## Cd2OSe (space group I-42d), at 300 K
DFT (r2SCAN) results
cubic forces at classical thermal displacements percent of harmonic: 26
four phonon percent of heat carrying phonons scattering: 19
tunnelling percent of conductivity: 4

## La2MnO6 (space group No. 15), at 600 kelvin
r²SCAN+U results
cubic forces at classical thermal displacements percent of harmonic: 22
four phonon percent of heat carrying phonons scattering: 20
tunnelling percent of conductivity: 27